The (S<sub>O</sub> + Be<sub>Ga</sub>) complex in beta-Ga<sub>2</sub>O<sub>3</sub> (charge -1, on the Ga site with 4 O at 1.84 to 1.87 Å and the O site with 3 Ga at 1.84 to 1.94 Å, atom: Be with 3 O at 1.62 to 1.68 Å and 1 S at 2.13 Å, part of the defect) was studied in HSE06 ΔSCF on r2SCAN geometries (remark: such values missed their lab check, which had only other elements), where its ΔE<sub>B</sub>(Be 1s) relative to Be_Ga (q = -1) equals -0.24 eV.
Within HSE06 ΔSCF on r2SCAN geometries, Be on Ga's site next to In on Ga's site in wurtzite GaN (P63mc) (charge -1, atom: Be with 4 N at 1.78 to 1.85 Å, part of the defect) (remark: such values missed their lab check, which had only other elements) is found to have a ΔE<sub>B</sub>(Be 1s) relative to Be_Ga (q = -1) of -0.08 eV.
Within r2SCAN ΔSCF, the (Sn<sub>In</sub> + Be<sub>In</sub>) complex in zincblende InP (F-43m, no. 216) (charge 0, atom: Be with 4 P at 2.23 to 2.30 Å, part of the defect) (remark: such values missed their lab check, which had only other elements; one k-point can split like atoms by about 0.3 eV) is found to have a ΔE<sub>B</sub>(Be 1s) relative to Be_In (q = -1) of 0.32 eV.
Within r2SCAN ΔSCF, Be on Al's site next to Si on Al's site in wurtzite AlN (P63mc) (charge 0, atom: Be with 4 N at 1.79 to 2.01 Å, part of the defect) (remark: such values missed their lab check, which had only other elements) is found to have a ΔE<sub>B</sub>(Be 1s) relative to Be_Al (q = -1) of 0.68 eV.